Computed values

a-In–Ga–Zn–O with cation ratio In:Ga:Zn = 5:1:6, O atom (of a hydroxyl; neighbours In at 2.18 Å (which has 5 O), In at 2.26 Å (6 O), In at 2.26 Å (6 O); H at 1.032 Å; 1.03 Å from the defect) at interstitial H (charge +1; as a hydroxyl; nearest metals In at 2.4 Å, Zn at 2.5 Å, In at 2.6 Å, In at 2.7 Å and In at 3.0 Å)
functional: HSE06 on r2SCAN geometries
remark: such values missed their lab check; a learned potential made the glass
C_Q (e²qQ/h) of ¹⁷O: 4.45 MHz
asymmetry η_Q of the quadrupole coupling tensor: 0.40

H-terminated diamond(100)-(2×1) with one H per dimer atom, etch step (*C)2(*CH)CH + OH(g) → (*C)2(*CH)C• + H2O(g) (OH• taking H), 1.01 nm² cell
functional: RPBE//r2SCAN+rVV10
remark: r2SCAN+rVV10 missed its lab check on barriers; no saddle was found; semilocal DFT tends to lower or remove radicals' barriers; the barrier from the intact adsorbed state is unknown
overall barrier including desorption (largest rise from any state to a later one): 0.10 eV

gas-phase ligand exchange between Zr(N(CH3)2)4 and BH3 yielding ZrH(N(CH3)2)3 and BH2N(CH3)2
functional: ωB97X-D3(BJ)
ΔS_rxn at 298 K and 1 bar: 1.9 J/(mol K)
zero-point energy correction to the reaction enthalpy: 11.6 kJ mol⁻¹

anatase TiO2(001) with a terminal hydroxyl coverage of 4.7 OH/nm², reaction O-Ti(OiPr)3* → O-Ti(OH)(OiPr)2* + MeCH=CH2 (alkene elimination; following O-H* + Ti(OiPr)4 → O-Ti(OiPr)3* + iPrOH; the grafted Ti is bonded to one O and one OH of the surface), 1.28 nm² cell
functional: rev-vdW-DF2//r2SCAN+rVV10
remark: not checked against measurements; the forward barrier counts from a state in which a bond has already changed
activation energy from an intermediate: 1.75 eV
reverse activation energy from the adsorbed products: 0.89 eV

the gas-phase dissociation Mn(OH)(Me-amd) → Mn(Me-amd) + OH, Me-amd: N,N'-dimethylacetamidinato
functional: B2GP-PLYP-D3(BJ)//ωB97X-D3(BJ)
remark: not checked against measurements
bond dissociation energy at 0 K: 4.42 eV

wurtzite aluminum nitride, nitrogen-site phosphorus (P_N), net spin 0 μB at charge +2 and 1 μB at charge +1, in a metastable form at charge +2
functional: HISS + one-dimensional multiphonon theory with HSE06 coupling
remark: a lower electronic state was found; one vibration describes it poorly; such values missed their lab check badly, and real capture can be far faster
σ_p(T = 300 K) for direct multiphonon capture of a hole at a defect of charge +1: 5.6e-19 cm²

cleavage of hydrogen from surface-bound CH3CH2CH2, with CH3CH2CH and H both staying adsorbed, on Mo5Si3(110) terminated by silicon
functional: rev-vdW-DF2
remark: not checked against measurements
reaction energy relative to isolated adsorbed species, without coadsorbate interactions: -0.09 eV

F-decorated O vacancy near the Al2O3 interface on the As-terminated In0.5Ga0.5As(001) surface, 1.8 Å into the amorphous Al2O3 from interface 1, the upper As-terminated (001) face of In0.5Ga0.5As against Al2O3
functional: HISS
remark: one site in one model; a metastable level in HSE06; the glass itself may hold the carrier; the same calculation in HSE06 missed its lab check
energy of the +1/0 transition level relative to the valence-band edge of In0.5Ga0.5As: 0.76 eV

hydroxyl-terminated α-Al2O3(0001), 15.3 bridging OH per nm², reaction O-H* + Cu(hfac)2 → O-Cu(hfac)* + Hhfac (first ligand exchange), 1.37 nm² cell
functional: RPBE//r2SCAN+rVV10
remark: r2SCAN+rVV10 missed its lab check on barriers
overall energy barrier including desorption (largest rise from any state to a later one): 1.94 eV

MoI4* → MoI3* + I* step on Si-terminated t-MoSi2(112) at a CH3 precoverage of 6.5 nm⁻², 1.24 nm² cell
functional: optB88-vdW//rev-vdW-DF2
remark: the same calculation in rev-vdW-DF2 missed its lab check on clean surfaces' barriers; the layer has a lower arrangement that the search missed; the barrier may be far too high, as the path may not begin at the reactant's lowest pose; the surface itself rearranges; the layer rearranges into a higher form than its reference, and a lower one may exist; close to its periodic image, so may depend on the cell's size; may include a further rebuilding of the surface; getting through the layer probably has a higher barrier
saddle-point energy with respect to the gaseous reactant: 0.38 eV

HfF4 surface with (-111) orientation, reaction Hf* + 4 F* + 4 SiH4(g) → Hf vacancy + HfH4(g) + 4 SiH3F(g) at a top Hf atom (originally bonded to 6 F), 1.78 nm² cell
functional: HSE06-D3(BJ)//r2SCAN+rVV10
remark: r2SCAN+rVV10 missed its lab check on which materials etch
overall reaction energy per atom removed: 7.61 eV

Cl replacing Si at the NiSi2(111)/TiN(111) coincidence interface (Si-terminated NiSi2, N-terminated TiN), one solute atom per 0.88 nm², matched at 7:12 surface cells, rotated by 10.9°, TiN strained by -2.8% and -2.8%
functional: DFT (PBEsol)
remark: not checked against measurements; an idealized interface, with no sites tried inside the TiN; the solute relaxes over 1 Å off that site
segregation energy at the most stable site, relative to a substitutional site in bulk NiSi2 (negative = favorable segregation): -1.40 eV

amorphous Ga-Zn oxide (Ga:Zn = 1:1), O atom (bonded to 1 Ga and 2 Zn; 3.32 Å from the defect) at an O vacancy (charge +2; the missing O was bonded to 1 Ga and 3 Zn; nearest metals Ga at 2.1 Å, Zn at 2.2 Å, Zn at 2.3 Å, Zn at 2.4 Å and Zn at 3.7 Å)
functional: LAK on r2SCAN geometries
remark: such values missed their lab check; a learned potential made the glass
C_Q (e²qQ/h) of ¹⁷O: 2.99 MHz

SiO2 on (1-100) 4H-SiC, O atom (bonded to 1 C at 1.47 Å and 1 Si at 1.65 Å with an angle of 128°; 5.0 Å from the defect's centre; 1.2 Å into the amorphous SiO2 from the interface) at an O vacancy (charge 0; 0.3 Å into the amorphous SiO2 from the interface) in a stack
functional: HSE06 ΔSCF
remark: atoms' shifts narrowly missed their lab check; one small model of the interface
O 1s chemical shift from the average binding energy in the bulk-like region of the amorphous SiO2 in the absence of the defect: -0.29 eV

tantalum arsenide (space group I4_1md, tetragonal), isolated [100] nanowire with a diameter of 1.86 nm, made, 54 atoms per repeat, as Ta27As27
functional: DFT (r2SCAN)
remark: not checked against measurements; partly reconstructed from the ideal cut; magnetic here, unlike the bulk, perhaps spuriously
energy per atom relative to the bulk crystal at 0 K: 0.523 eV per atom
energy relative to bulk, normalised to the nominal surface area (T = 0 K): 2.25 J/m^2

monoclinic zirconia (space group P2_1/c, monoclinic), zirconium-site yttrium next to zirconium-site magnesium (Y_Zr–Mg_Zr), charge 0, spin 1/2, about C1 symmetry
functional: DD-PBE0 on HSE06 geometries
spin population summed over all Mg atoms: 0.00 electrons
spin population summed over all O atoms: 1.01 electrons
spin population summed over all Y atoms: 0.00 electrons
spin population summed over all Zr atoms: -0.01 electrons

rock-salt AlN co-doped with 16.7 at.% Be and 16.7 at.% Zr (cation basis), stress-free, one quasi-random Al32Be8Zr8N48 cell
functional: HSE06 on r2SCAN+rVV10 geometries
remark: not checked against measurements
highest occupied level relative to that of the wurtzite phase, aligned at the anions: 0.18 eV
LUMO level relative to the wurtzite phase's LUMO, aligned at the anions: -0.28 eV

α-cristobalite SiO2(101) with 4.9 single silanols per nm², band of the antisymmetric C-H stretch of CH3 bonded to Si (6 modes per cell) at the reacting site before the step O-SiMe3* + BCl3 → O-BCl2* + SiMe3Cl (earlier: SiMe3(NMe2) binds at O-H and loses NMe2 as HNMe2), 1.6 nm² cell
functional: r2SCAN+rVV10
remark: such values missed their lab check in r2SCAN+rVV10
lowest harmonic normal-mode frequency within the band: 3089 cm^-1
harmonic wave number of the uppermost mode in the band: 3098 cm^-1
harmonic wavenumber ν̃ probed by a surface-normal electric field: 3097 cm^-1
harmonic vibrational wavenumber for polarisation in the surface plane: 3091 cm^-1

pristine W(110), ordered monolayer of the phosphonic acid C11H23O3P (R-PO(OH)2 → RPO3H* + ½ H2, R = undec-10-enyl), 4.72 molecules per nm², 1 per cell
functional: rev-vdW-DF2
tail gauche bond count: 0 per cell
number of adsorbate–surface bonds averaged over the molecules: 3 per molecule
mean bonding distance between oxygen in the molecule and tungsten in the surface: 2.27 Å

amorphous gallium-zinc oxide (5:1 Ga:Zn), Ga atom (bonded to 4 O; 3.83 Å from the defect) at an O vacancy with one H 2.2 Å away (charge -1; as H on metal; the missing O was bonded to 2 Ga and 1 Zn; the metals nearest to the vacant site are Ga at 1.6 Å, Ga at 1.7 Å, Zn at 2.4 Å, Ga at 3.0 Å and Ga at 3.1 Å)
functional: DFT (r2SCAN)
remark: such values missed their lab check; a learned potential made the glass; metals trap two of the electrons
C_Q(⁷¹Ga): 16.4 MHz
asymmetry η_Q of the quadrupole coupling tensor: 0.57

(Zn, Sb) co-doped rutile TiO2 with 4 Zn and 8 Sb on Ti sites in 12 formula units, lowest arrangement found, stress-free, space group P42/mnm
functional: r2SCAN+rVV10
remark: not checked against measurements
average bond length d_av of Sb: 1.990 Å
minimum bond length around Sb: 1.982 Å
effective coordination number (ECoN) of Sb: 6
max. Sb displacement from ideal site: 0.01 Å
average bond length d_av of Zn: 2.068 Å
minimum bond length around Zn: 2.051 Å

trimolybdenum silicide (space group Pm-3n, cubic), solute Ga atoms, rich limits set by the pure elements or spontaneous vacancies, ignoring other compounds
functional: DFT (r2SCAN)
remark: this method missed its lab check; this route is in doubt
Q (V_Mo mechanism, equilibrium, Mo-rich, from the most stable site): 6.60 eV
activation energy for Mo-vacancy-mediated diffusion at equilibrium under Si-rich conditions, referenced to the most stable site: 4.40 eV

galena (PbS) (space group Fm-3m), Si on Pb's site, with the pure elements as reservoirs
functional: hybrid DFT (HSE06)
remark: not checked against measurements
formation energy ΔE_f with the Fermi level at the center of the bandgap: 0.49 eV
lowest-formation-energy charge state at midgap: 2 e
defect formation energy at the valence band maximum (q = +2): -0.31 eV

the gas-phase ligand exchange ZrF4 + SiH2Cl2 → ZrHF3 + SiHCl2F
functional: transition-state theory with Eckart tunneling on ωB97M-V//ωB97X-D3(BJ)
remark: not checked against measurements
decadic logarithm of the reaction rate constant in cm³ per molecule per second at 100 °C in the high-pressure limit: -24.4
decadic logarithm of the reaction rate constant in cm³ per molecule per second at 200 °C in the high-pressure limit: -22.4
decadic logarithm of the reaction rate constant in cm³ per molecule per second at 300 °C in the high-pressure limit: -21.0
decadic logarithm of the reaction rate constant in cm³ per molecule per second at 400 °C in the high-pressure limit: -20.0